ordered NbS0.25Se1.75 (P3m1, #156) (-3% isotropic strain within the (0001) plane) was studied in PBE+D3(BJ), where its strain perpendicular to the (0001) plane equals 1.147 %.
Within DFT (PBE), CdPb3S4 (R-3m, #166) (+3% isotropic strain within the (0001) plane) is found to have a strain perpendicular to the (0001) plane of -3.026 %.
ZnHgCdS3 (P3m1, #156) (-2.4% isotropic strain within the (0001) plane) was studied in DFT (PBEsol), where its strain perpendicular to the (0001) plane equals 2.024 %.
K2ClBr (R-3m) (+2.25% biaxial strain in the (0001) plane) was studied in DFT (PBEsol), where its strain perpendicular to the (0001) plane equals -2.521 %.
Within r2SCAN meta-GGA, MoWTaN3 (R3, #146) (+3% isotropic strain within the (0001) plane) is found to have a strain perpendicular to the (0001) plane of -1.725 %.
Within DFT (PBEsol), Sr3GeS (P3m1, #156) (+3% isotropic strain within the (0001) plane) is found to have a strain perpendicular to the (0001) plane of 1.672 %.
Within r2SCAN meta-GGA, Mo2WNb2 (R-3m, #166) (-3% isotropic strain within the (0001) plane) is found to have a strain perpendicular to the (0001) plane of 4.159 %.
Within DFT (PBE), Zr2NCl (P-6m2, #187) (+1.2% isotropic strain within the (0001) plane) is found to have a strain perpendicular to the (0001) plane of -0.500 %.
Within DFT (PBEsol), Cd2OS (P3m1) (+1.2% biaxial strain in the (0001) plane) is found to have a strain perpendicular to the (0001) plane of -1.232 %.
Within r2SCAN meta-GGA, In2CuGeO6 (P-6m2, #187) (-1.2% isotropic strain within the (0001) plane) is found to have a strain perpendicular to the (0001) plane of 1.458 %.
WTaS2Se2 (P3m1, #156) (-1.6% isotropic strain within the (0001) plane) was studied in PBE+D3(BJ), where its strain perpendicular to the (0001) plane equals 0.441 %.
Within DFT (PBEsol), TiSi4C5 (R3m, #160) (-2% isotropic strain within the (0001) plane) is found to have a strain perpendicular to the (0001) plane of 0.672 %.
LaYCl6 (P-6, #174) (+1% isotropic strain within the (0001) plane) was studied in r2SCAN meta-GGA, where its strain perpendicular to the (0001) plane equals -1.013 %.
Within DFT (PBEsol), Ga4PAs2Sb (R3m, #160) (+3% isotropic strain within the (0001) plane) is found to have a strain perpendicular to the (0001) plane of -1.372 %.
Zn3SeTe2 (P3m1) (-2% biaxial strain in the (0001) plane) was studied in r2SCAN meta-GGA, where its strain perpendicular to the (0001) plane equals 1.073 %.
Within rev-vdW-DF2, MoSeTe (P-6m2) (+2% biaxial strain in the (0001) plane) is found to have a strain perpendicular to the (0001) plane of -1.050 %.
Within PBE+D3(BJ), HfSeS (P-3m1) (+1.5% biaxial strain in the (0001) plane) is found to have a strain perpendicular to the (0001) plane of -0.593 %.
Within DFT (PBE), w-AlN (-1.5% isotropic strain within the (0001) plane) is found to have a strain perpendicular to the (0001) plane of 0.797 %.
1T-HfS2 (P-3m1, #164) (-2.4% isotropic strain within the (0001) plane) was studied in PBE+D3(BJ), where its strain perpendicular to the (0001) plane equals 0.831 %.
Within PBE+D3(BJ), ReTaS2Te2 (P3m1, #156) (+1.5% isotropic strain within the (0001) plane) is found to have a strain perpendicular to the (0001) plane of -0.530 %.
Within DFT (PBE), NbTaNa2O6 (R3, #146) (+1.5% isotropic strain within the (0001) plane) is found to have a strain perpendicular to the (0001) plane of -0.797 %.
RuBr3 (P63/mcm) (+2.4% biaxial strain in the (0001) plane) was studied in r²SCAN+D3(BJ), where its strain perpendicular to the (0001) plane equals -0.393 %.
Within DFT (PBEsol), Co2RhRu (P3m1, #156) (-0.75% isotropic strain within the (0001) plane) is found to have a strain perpendicular to the (0001) plane of 0.521 %.
2H-SiC (+0.75% isotropic strain within the (0001) plane) was studied in DFT (PBEsol), where its strain perpendicular to the (0001) plane equals -0.155 %.
Within DFT (PBE), CeSrO3 (P3m1, #156) (+1.6% isotropic strain within the (0001) plane) is found to have a strain perpendicular to the (0001) plane of -1.699 %.
MoSeS (P-3m1, #164) (+0.8% isotropic strain within the (0001) plane) was studied in r²SCAN+D3(BJ), where its strain perpendicular to the (0001) plane equals -0.322 %.
ordered Ge0.125Si0.875 (R3m, #160) (-2.25% isotropic strain within the (0001) plane) was studied in DFT (PBEsol), where its strain perpendicular to the (0001) plane equals 1.060 %.
BiAlSc2O6 (R3, #146) (-1% isotropic strain within the (0001) plane) was studied in DFT (PBEsol), where its strain perpendicular to the (0001) plane equals 0.922 %.
VSnS4 (P3m1) (+1% biaxial strain in the (0001) plane) was studied in PBE+D3(BJ), where its strain perpendicular to the (0001) plane equals -0.839 %.
Within DFT (PBE), Pb2Pt3TeS (R3m, #160) (-0.75% isotropic strain within the (0001) plane) is found to have a strain perpendicular to the (0001) plane of 0.757 %.
Within DFT (PBEsol), InGa3P4 (R3m) (+1.5% biaxial strain in the (0001) plane) is found to have a strain perpendicular to the (0001) plane of -0.714 %.
ordered Ga0.5Al0.5N (P3m1, #156) (+2% isotropic strain within the (0001) plane) was studied in DFT (PBE), where its strain perpendicular to the (0001) plane equals -0.969 %.